DFT results

## Mo₂Ni₃P (P6₃/mmc, hexagonal)
DFT (r2SCAN) results
theoretical density: 9.34 g/cc
signed distance to the hull of all other phases (positive above): -9 meV/atom
cohesive energy Ec: 5.09 eV atom⁻¹
total density of states (TDOS) at EF: 0.49 per eV per atom
measured: density = 9.15 g/cm³ (MgZn2 type, X-ray density, X-ray diffraction)

## Cd2In3Sn3O12 (I212121)
DFT (r2SCAN) results
theoretical density: 6.99 g/cc
signed distance to the hull of all other phases (positive above): 48 meV/atom
cohesive energy Ec: 4.34 eV atom⁻¹
total density of states (TDOS) at EF: 0.06 per eV per atom

## Mn2Fe3Si (P63/mmc)
DFT (r2SCAN) results
theoretical density: 6.68 g/cc
signed distance to the hull of all other phases (positive above): 67 meV/atom
cohesive energy Ec: 4.30 eV atom⁻¹
total density of states (TDOS) at EF: 0.44 per eV per atom

## Ca2HfGeO6 (R3)
DFT (r2SCAN) results
theoretical density: 5.67 g/cc
signed distance to the hull of all other phases (positive above): 98 meV/atom
cohesive energy Ec: 6.15 eV atom⁻¹

## ZrB₃ (R-3m, rhombohedral)
DFT (r2SCAN) results
theoretical density: 4.63 g/cc
signed distance to the hull of all other phases (positive above): 399 meV/atom
cohesive energy Ec: 6.46 eV atom⁻¹
total density of states (TDOS) at EF: 0.37 per eV per atom

## Ruddlesden-Popper Ba₂SnO₄ (I4/mmm, tetragonal)
DFT (r2SCAN) results
theoretical density: 6.60 g/cc
signed distance to the hull of all other phases (positive above): -30 meV/atom
cohesive energy Ec: 5.28 eV atom⁻¹
measured: Ba2SnO4 (I4/mmm): density = 6.4 g/cm³ (nanostructure, experimental, nanocrystalline powder, hydrostatic in toluene)

## PbHg₄CdZn₃Sn₃O₁₆ (P2, monoclinic)
DFT (r2SCAN) results
theoretical density: 8.42 g/cc
cohesive energy Ec: 3.53 eV atom⁻¹

## Zr₂W₃Re (R-3m, rhombohedral)
DFT (r2SCAN) results
theoretical density: 13.98 g/cc
signed distance to the hull of all other phases (positive above): -20 meV/atom
cohesive energy Ec: 7.37 eV atom⁻¹
total density of states (TDOS) at EF: 0.40 per eV per atom